{"compound": "ThFe2Ge2", "space_group": "I4/mmm", "method": "r2SCAN+SOC", "μ_orb of Fe (spins ∥ [110]) [Bohr magnetons]": 0.098}
{"compound": "K4MnCl6", "space_group": "Im-3m", "method": "r2SCAN+SOC", "μ_orb of Mn (spins ∥ [011]) [Bohr magnetons]": 0.005, "orbital moment μ_L of Mn for spins parallel to the a axis [Bohr magnetons]": 0.005}
{"compound": "Y5Co2Ag", "space_group": "I4/mcm", "method": "r2SCAN+SOC", "orbital moment per Ag atom (M ∥ c) [Bohr magnetons]": -0.007, "orbital moment μ_L of Ag for spins parallel to the a axis [Bohr magnetons]": -0.006}
{"compound": "TiAgAu4", "space_group": "Pmmm, No. 47", "method": "r2SCAN+SOC", "orbital moment per Ti atom (M ∥ c) [Bohr magnetons]": 0.047, "m_orb(Ti) for M ∥ b [Bohr magnetons]": 0.035}
{"compound": "TiFe2Pd6", "space_group": "Fmmm", "method": "r2SCAN+SOC", "m_orb(Fe) for M ∥ b [Bohr magnetons]": 0.058, "orbital moment per Fe atom (M ∥ c) [Bohr magnetons]": 0.047}
{"compound": "Mg3CrHf2N6", "space_group": "C2/m, No. 12", "method": "r2SCAN+SOC", "orbital moment per Cr atom for M ∥ [−0.10 0 1] [Bohr magnetons]": -0.027}
{"compound": "Li2TiVO4", "space_group": "P2/m, No. 10", "method": "r2SCAN+SOC", "μ_orb of V (spins ∥ [4 0 −3]) [Bohr magnetons]": -0.025, "orbital moment per V atom for M ∥ [0.88 0 1] [Bohr magnetons]": -0.023}
{"compound": "Fe2CoPt8", "space_group": "C2/m, No. 12", "method": "r2SCAN+SOC", "orbital moment per Fe atom for M ∥ [0.37 0 1] [Bohr magnetons]": 0.082, "orbital moment per Co atom for M ∥ [0.37 0 1] [Bohr magnetons]": 0.051, "m_orb(Fe) for M ∥ b [Bohr magnetons]": 0.070, "m_orb(Co) for M ∥ b [Bohr magnetons]": 0.083}